DFT results

formula, space group, functional, result
Sr2LaPaP4, P2/m, r2SCAN with spin–orbit coupling, SOC-induced valence-band spin splitting 0.00 meV; linear spin-splitting coefficient for holes 0.00 eV Å; spin-splitting energy ΔE (CB) 0.00 meV; k-linear conduction-band spin-splitting coefficient 0.00 eV Å
Cs3Pb2I3Br4, #71, r2SCAN with spin–orbit coupling, SOC-induced valence-band spin splitting 0.00 meV; linear spin-splitting coefficient for holes 0.00 eV Å; spin-splitting energy ΔE (CB) 0.00 meV; k-linear conduction-band spin-splitting coefficient 0.00 eV Å
FrBi(SeO4)2, R-3, r2SCAN with spin–orbit coupling, SOC-induced valence-band spin splitting 0.00 meV; linear spin-splitting coefficient for holes 0.00 eV Å; spin-splitting energy ΔE (CB) 0.00 meV; k-linear conduction-band spin-splitting coefficient 0.00 eV Å
NaZn2GaCl6, C2/c, r2SCAN with spin–orbit coupling, SOC-induced valence-band spin splitting 0.00 meV; linear spin-splitting coefficient for holes 0.00 eV Å; spin-splitting energy ΔE (CB) 0.00 meV; k-linear conduction-band spin-splitting coefficient 0.00 eV Å
Na2PdH6, #225, r2SCAN with spin–orbit coupling, SOC-induced valence-band spin splitting 0.00 meV; linear spin-splitting coefficient for holes 0.00 eV Å; spin-splitting energy ΔE (CB) 0.00 meV; k-linear conduction-band spin-splitting coefficient 0.00 eV Å
K8(H6TeO6)(P8O24)·2H2O, P-1, r2SCAN with spin–orbit coupling, SOC-induced valence-band spin splitting 0.00 meV; linear spin-splitting coefficient for holes 0.00 eV Å; spin-splitting energy ΔE (CB) 0.00 meV; k-linear conduction-band spin-splitting coefficient 0.00 eV Å
Ba3SrO4, #221, r2SCAN with spin–orbit coupling, SOC-induced valence-band spin splitting 0.00 meV; linear spin-splitting coefficient for holes 0.00 eV Å; conduction-band split-off energy 0.010 eV; spin-splitting energy ΔE (CB) 0.00 meV; k-linear conduction-band spin-splitting coefficient 0.00 eV Å
NH4AlBP2O8(OH), #14, r2SCAN with spin–orbit coupling, SOC-induced valence-band spin splitting 0.00 meV; linear spin-splitting coefficient for holes 0.00 eV Å; spin-splitting energy ΔE (CB) 0.00 meV; k-linear conduction-band spin-splitting coefficient 0.00 eV Å
CuAlGeS4, #82, r2SCAN with spin–orbit coupling, SOC-induced valence-band spin splitting 0.00 meV; spin-splitting energy ΔE (CB) 0.00 meV
monoclinic barium bismuth oxide, #12, r2SCAN with spin–orbit coupling, SOC-induced valence-band spin splitting 0.00 meV; linear spin-splitting coefficient for holes 0.00 eV Å; spin-splitting energy ΔE (CB) 0.00 meV; k-linear conduction-band spin-splitting coefficient 0.00 eV Å
C19H18O2, #9, r2SCAN with spin–orbit coupling, SOC-induced valence-band spin splitting 0.00 meV; spin-splitting energy ΔE (CB) 0.00 meV
Na2In2GeSe6, #9, r2SCAN with spin–orbit coupling, SOC-induced valence-band spin splitting 32 meV; linear spin-splitting coefficient for holes 0.42 eV Å; spin-splitting energy ΔE (CB) 0.00 meV; k-linear conduction-band spin-splitting coefficient 0.06 eV Å